HLE16 predicts that Sc₃YO₆ (scandium yttrium oxide) (R3̄, no. 148) has a mean clamped-ion dielectric constant of 4.241, a long-wavelength index of refraction (isotropic average) of 2.059 and a double refraction (ne − no) of 0.030.
r²SCAN gives MgB₂Se₃S (Cm, no. 8) a mean clamped-ion dielectric constant of 5.719 and a long-wavelength index of refraction (isotropic average) of 2.391.
r2SCAN+D3(BJ)-ATM predicts that LaPtSbO₆ (P312, no. 149) (+0.8% equibiaxial strain in (0001)) has a mean clamped-ion dielectric constant of 4.564, a long-wavelength index of refraction (isotropic average) of 2.136 and a double refraction (ne − no) of -0.233.
PBEsol gives ZrPd₂O₆ (zirconium palladium oxide) (P3̄1m, no. 162) (ε_[11̄00] = +0.5%, uniaxial) (remark: doubtful) a mean clamped-ion dielectric constant of 10.16 and a long-wavelength index of refraction (isotropic average) of 3.188.
GAM gives BaRaSe₂ (barium radium selenide) (P4/mmm, no. 123) ((1,1) superlattice) a mean clamped-ion dielectric constant of 4.913, a long-wavelength index of refraction (isotropic average) of 2.217 and a double refraction (ne − no) of -0.002.
r2SCAN+D3(BJ) predicts that ordered BaMgSe₀.₅S₁.₅ (Pmm2, no. 25) has a mean clamped-ion dielectric constant of 4.751 and a long-wavelength index of refraction (isotropic average) of 2.180.
r²SCAN gives ordered Ba₀.₅Sr₀.₅HN (Amm2, no. 38) a mean clamped-ion dielectric constant of 4.157 and a long-wavelength index of refraction (isotropic average) of 2.039.
PBEsol predicts that ordered AlAs₀.₆Sb₀.₄ (R3m, no. 160) (remark: doubtful) has a mean clamped-ion dielectric constant of 10.74 and a long-wavelength index of refraction (isotropic average) of 3.278.
PBEsol gives BeZn₄SeTe₄ (Imm2, no. 44) (+1% equibiaxial strain in (100)) (remark: doubtful) a mean clamped-ion dielectric constant of 8.487 and a long-wavelength index of refraction (isotropic average) of 2.913.
r²SCAN predicts that BaLa₂ZnTe₅ (barium lanthanum zinc telluride) (I4/mcm, no. 140) (remark: doubtful) has a mean clamped-ion dielectric constant of 8.969 and a long-wavelength index of refraction (isotropic average) of 2.995.
r2SCAN+D3(BJ) predicts that LaBiO₂Se (P2₁/m, no. 11) (ε_[001] = -3%, uniaxial) has a mean clamped-ion dielectric constant of 6.497 and a long-wavelength index of refraction (isotropic average) of 2.549.
PBEsol gives ordered Sr₀.₇₅Ca₀.₂₅O (P4̄3m, no. 215) a mean clamped-ion dielectric constant of 3.422, a long-wavelength index of refraction (isotropic average) of 1.850 and a double refraction (ne − no) of 0.000.
PBEsol predicts that ordered Ba₀.₅Sr₁.₅MgAs₂ (Cm, no. 8) (constrained to the BaSr₃Mg₂P₄ lattice) (remark: doubtful) has a mean clamped-ion dielectric constant of 9.258 and a long-wavelength index of refraction (isotropic average) of 3.043.
PBEsol gives NaSnP (R3m) (remark: doubtful) a mean clamped-ion dielectric constant of 10.81 and a long-wavelength index of refraction (isotropic average) of 3.288.
r²SCAN predicts that Hg₃Al₃S₃I₂Br (P31m, no. 157) has a mean clamped-ion dielectric constant of 4.946 and a long-wavelength index of refraction (isotropic average) of 2.224.
PBEsol predicts that Li₂AuCl (lithium gold chloride) (Fm3̄m, no. 225) (remark: doubtful) has a mean clamped-ion dielectric constant of 9.415 and a long-wavelength index of refraction (isotropic average) of 3.068.